Simulation summary

In1 Pt6 W1 in P4/mmm, no. 123 by r²SCAN => absorptive part of the interband relative permittivity at 0.5 eV 39, absorptive part of the interband relative permittivity at 0.75 eV 38, absorptive part of the interband relative permittivity at 1 eV 36, absorptive part of the interband relative permittivity at 1.25 eV 32, absorptive part of the interband relative permittivity at 1.5 eV 36, absorptive part of the interband relative permittivity at 2 eV 39
La2Al17 in R-3m by r²SCAN => absorptive part of the interband relative permittivity at 3 eV 13, absorptive part of the interband relative permittivity at 5 eV 3.8
Ga1 La1 Si1 in P3m1, no. 156 by r²SCAN => absorptive part of the interband relative permittivity at 0.5 eV 52, absorptive part of the interband relative permittivity at 0.75 eV 40, absorptive part of the interband relative permittivity at 1 eV 34, absorptive part of the interband relative permittivity at 1.25 eV 27, absorptive part of the interband relative permittivity at 1.5 eV 22, absorptive part of the interband relative permittivity at 2 eV 17
As1 C2 V3 in P63/mmc, no. 194 by r²SCAN => absorptive part of the interband relative permittivity at 3 eV 15, absorptive part of the interband relative permittivity at 5 eV 13
Cu2 La1 Mg2 in C2/m, no. 12 by r²SCAN => absorptive part of the interband relative permittivity at 0.5 eV 88, absorptive part of the interband relative permittivity at 0.75 eV 48, absorptive part of the interband relative permittivity at 1 eV 39, absorptive part of the interband relative permittivity at 1.25 eV 32, absorptive part of the interband relative permittivity at 1.5 eV 20, absorptive part of the interband relative permittivity at 2 eV 15
Cu5 Ga2 Zn5 in R-3m, no. 166 by r²SCAN => absorptive part of the interband relative permittivity at 0.5 eV 42, absorptive part of the interband relative permittivity at 0.75 eV 40, absorptive part of the interband relative permittivity at 1 eV 19, absorptive part of the interband relative permittivity at 1.25 eV 14, absorptive part of the interband relative permittivity at 1.5 eV 13, absorptive part of the interband relative permittivity at 2 eV 21
P1 Rh1 Sc1 in Pnma, no. 62 by r²SCAN => absorptive part of the interband relative permittivity at 3 eV 16, absorptive part of the interband relative permittivity at 5 eV 8.1
Ca5 In2 in Ibam, no. 72 by r²SCAN => absorptive part of the interband relative permittivity at 3 eV 5.5, absorptive part of the interband relative permittivity at 5 eV 3.2
Cr1 Fe2 Pt1 in P4/mmm, no. 123 by r²SCAN => absorptive part of the interband relative permittivity at 0.5 eV 7.1, absorptive part of the interband relative permittivity at 0.75 eV 9.8, absorptive part of the interband relative permittivity at 1 eV 21, absorptive part of the interband relative permittivity at 1.25 eV 32, absorptive part of the interband relative permittivity at 1.5 eV 41, absorptive part of the interband relative permittivity at 2 eV 48
Al2 Ni1 Pt2 Zn1 Zr3 in Amm2, no. 38 by r²SCAN => absorptive part of the interband relative permittivity at 3 eV 14, absorptive part of the interband relative permittivity at 5 eV 10
Ga2 Ge2 La1 in I4/mmm, no. 139 by r²SCAN => absorptive part of the interband relative permittivity at 0.5 eV 49, absorptive part of the interband relative permittivity at 0.75 eV 21, absorptive part of the interband relative permittivity at 1 eV 26, absorptive part of the interband relative permittivity at 1.25 eV 34, absorptive part of the interband relative permittivity at 1.5 eV 41, absorptive part of the interband relative permittivity at 2 eV 28
Hf7Sb2As2 in Imm2 by r²SCAN => absorptive part of the interband relative permittivity at 3 eV 14, absorptive part of the interband relative permittivity at 5 eV 9.3
B4 Hf1 V2 in Immm, no. 71 by r²SCAN => absorptive part of the interband relative permittivity at 3 eV 15, absorptive part of the interband relative permittivity at 5 eV 12
HfTiCSb in P-3m1 by r²SCAN => absorptive part of the interband relative permittivity at 3 eV 12, absorptive part of the interband relative permittivity at 5 eV 13
Co2 Te1 Y2 in P63/mmc, no. 194 by r²SCAN => absorptive part of the interband relative permittivity at 3 eV 12, absorptive part of the interband relative permittivity at 5 eV 8.2
ordered ScGa0.2Al0.8 in P4/mmm, no. 123 by r²SCAN => absorptive part of the interband relative permittivity at 3 eV 14, absorptive part of the interband relative permittivity at 5 eV 5.9